Simulation summary

We ran DFT-r2SCAN on VMnGe in Pnma, #62 and found that its plasma frequency is 1.61 eV, its root-mean-square Fermi velocity is 2.15 ×10⁵ m/s, its λ × ρ0 is 42.7 ×10⁻¹⁶ Ω m², its lowest Drude plasma frequency is 1.49 eV, its largest principal value of ωp is 1.68 eV and its best-axis ρλ is 39.9 ×10⁻¹⁶ Ω m². We ran DFT-r2SCAN on Ta4Ge2C in Pbam, #55 and found that its plasma frequency is 3.47 eV, its root-mean-square Fermi velocity is 4.44 ×10⁵ m/s, its λ × ρ0 is 19.8 ×10⁻¹⁶ Ω m², its lowest Drude plasma frequency is 3.10 eV, its largest principal value of ωp is 4.03 eV and its best-axis ρλ is 16.4 ×10⁻¹⁶ Ω m². When ordered NiGe0.75Si0.25 in Pm, #6 is calculated with DFT-r2SCAN, the plasma frequency is 5.24 eV, the root-mean-square Fermi velocity is 7.11 ×10⁵ m/s, the λ × ρ0 is 13.2 ×10⁻¹⁶ Ω m², the lowest Drude plasma frequency is 4.93 eV, the largest principal value of ωp is 5.41 eV and the best-axis ρλ is 11.5 ×10⁻¹⁶ Ω m². We ran DFT-r2SCAN on Ca7Ni4Ge13 in P4/m, #83 and found that its plasma frequency is 2.49 eV, its root-mean-square Fermi velocity is 3.32 ×10⁵ m/s, its λ × ρ0 is 27.9 ×10⁻¹⁶ Ω m², its lowest Drude plasma frequency is 1.90 eV, its largest principal value of ωp is 3.39 eV and its best-axis ρλ is 15.3 ×10⁻¹⁶ Ω m². We ran DFT-r2SCAN on ZrCr2CP in Cmcm, #63 and found that its plasma frequency is 2.26 eV, its root-mean-square Fermi velocity is 2.47 ×10⁵ m/s, its λ × ρ0 is 25.5 ×10⁻¹⁶ Ω m², its lowest Drude plasma frequency is 1.99 eV, its largest principal value of ωp is 2.69 eV and its best-axis ρλ is 18.6 ×10⁻¹⁶ Ω m². We ran DFT-r2SCAN on Ba2PdO2F2 in I4/mmm, #139 and found that its plasma frequency is 2.04 eV, its root-mean-square Fermi velocity is 2.67 ×10⁵ m/s, its λ × ρ0 is 49.4 ×10⁻¹⁶ Ω m², its lowest Drude plasma frequency is 0.05 eV, its largest principal value of ωp is 2.50 eV and its best-axis ρλ is 33.0 ×10⁻¹⁶ Ω m². We ran DFT-r2SCAN on LaSn2Ge in P4/mmm, #123 and found that its plasma frequency is 6.89 eV, its root-mean-square Fermi velocity is 9.39 ×10⁵ m/s, its λ × ρ0 is 10.5 ×10⁻¹⁶ Ω m², its lowest Drude plasma frequency is 6.67 eV, its largest principal value of ωp is 7.31 eV and its best-axis ρλ is 9.33 ×10⁻¹⁶ Ω m². We ran DFT-r2SCAN on Rh3In2Sn2 in R-3m, #166 and found that its plasma frequency is 3.91 eV, its root-mean-square Fermi velocity is 6.62 ×10⁵ m/s, its λ × ρ0 is 23.1 ×10⁻¹⁶ Ω m², its lowest Drude plasma frequency is 2.86 eV, its largest principal value of ωp is 4.34 eV and its best-axis ρλ is 19.3 ×10⁻¹⁶ Ω m².